First-principles data

Crystal; Symmetry; Functional; Calculated energy band gap [eV]
monoclinic Sc31InO64; #8; HSE06; 5.30